DFT results

When the (001) face of CoCr$_2$Se$_4$ (C2/m) (16.3 Å thick) is calculated with HSE06, the net moment is 1.00 μB per atom.